Sr3Sn4 (Cmcm) by G0W0 from r2SCAN → excited-electron lifetime at 2 eV from one-shot GW 5.9 fs, λ_IMFP of electrons at an energy of 2 eV (G0W0) 2.1 nm, λ_IMFP of electrons at an energy of 5 eV (G0W0) 0.6 nm, G0W0 hole lifetime at 2 eV 3.1 fs, G0W0 hole inelastic mean free path at 2 eV 1.1 nm
tetragonal AgZnGaTe3 (I-42d), (110)-oriented surface by r2SCAN → surface energy γ 0.3 J/m2
zinc-blende AlAs (F-43m) by Boltzmann equation in r2SCAN → relative coherence contribution to the lattice thermal conductivity at 300 K (BTE, r2SCAN) 0.32 %, lattice thermal conductivity anisotropy ratio κ_max/κ_min at 300 K (BTE, r2SCAN) 1.00, κ_lat along the lowest-conductivity axis (T = 300 K, r²SCAN) 101.9 W/(m K), mean relative phonon linewidth at 300 K (BTE, r2SCAN) 0.28 %, mean κ_lat at T = 300 K obtained by solving the phonon Boltzmann equation with r2SCAN force constants 101.92 W/(m K); vs experiment: thermal conductivity = 0.91 W/(cm K)
rhombohedral BaAg4Ge2 (R-3m), temperature: 300 by PET-MAD, anharmonic (SCPH), static frequency at 300 K, on a structure that the potential relaxed and DFT didn't → static ω(Γ) of the lowest optical branch at T = 300 K (SCPH, MLIP) 56 cm^-1